Simulation summary

formula; symmetry; theory; ħω_p (minimum over directions) [eV]; max. eigenvalue of the ω_p tensor [eV]; root mean square Fermi velocity [10⁵ m/s]; resistivity–MFP product [10⁻¹⁶ Ω m²]; ρ × λ (best axis) [10⁻¹⁶ Ω m²]; worst-axis ρλ product [10⁻¹⁶ Ω m²]
orthorhombic Ga1 Ti1 V1; Cmcm; PBE; 2.41; 2.74; 2.04; 16.6; 15.2; 18.2